| Crystal | Symmetry | System | experiment | Theory | Remark | Result |
|---|---|---|---|---|---|---|
| Au14ZnIn | P4/mmm | Ag substituting for Au (site 2 of 5), 1 in 28 | - | r2SCAN | - | substitution energy -0.23 eV |
| YTaO4 | Pmn21 | - | YTaO4 (phase not stated): optical gap = 5.0 eV (luminescence excitation spectrum) | r²SCAN+rVV10 | - | calculated band gap 3.51 eV |
| HfTiPdCu(110) slab | P4mm | d_slab = 9.1 Å | - | r2SCAN | - | surface energy 1.81 J/m2 |
| Hf6Fe5Ni(001) slab | Immm | d_slab = 19.8 Å | - | PBEsol | - | surface energy 2.37 J/m2 |
| Ga3P2As(010) slab | Cc | d_slab = 11.7 Å | - | HSE06 | - | surface energy 0.76 J/m2 |
| Ag6Zn6Sn | C2/m | substitutional Cu impurity at the Ag site (site 3 of 3), 1 out of 12 | - | r²SCAN+SOC | doubtful: the cells may differ in a second way, such as a distortion that only some of them made, so their differences needn't come from the stated change | substitution energy 0.12 eV |
| AgZnPO4(100) slab | I-4 | d_slab = 10.2 Å | - | r²SCAN+rVV10 | - | surface energy 0.77 J/m2 |
| CuAu-ordered CuInS2 | P-4m2 | Cd substituting for In, 1 in 8 | - | LDA | - | calculated gap between filled and empty levels 0.000 eV |
| HfVF6 | Fm-3m | neutral F vacancy, 32 atoms/cell | - | HSE06 | - | calculated widest gap near the Fermi level 1.946 eV; calculated gap between filled and empty levels 1.946 eV; net spin moment of the cell 13 μB; largest spin moment on one atom 2.538 μB |
| IrCoAl2(110) slab | P4/mmm | d_slab = 4.1 Å | - | HSE06 | - | work function 4.72 eV |
| Co2PtNi4(100) slab | Imm2 | d_slab = 5.1 Å | - | PBEsol | - | work function 4.70 eV |
| TiNbGaC | P-6m2 | substitutional Hf impurity at the Nb site, 1 out of 8 | - | BEEF-vdW | - | density of states within about 0.4 eV of the Fermi level 0.348 states/eV per atom |